According to r²SCAN+rVV10, orthorhombic Ba4SbI5 (Immm, #71) has a crystal density of 4.54 g/cm³, a decomposition energy ΔE_d (compound minus competing phases) of 37 meV per atom and an E_coh of 3.78 eV atom⁻¹. At the r2SCAN level, Rh3SbTe3 (Cm) shows a crystal density of 8.86 g/cm³, a decomposition energy ΔE_d (compound minus competing phases) of 46 meV per atom, an E_coh of 4.09 eV atom⁻¹ and a DOS at E_F of 0.47 per eV per atom.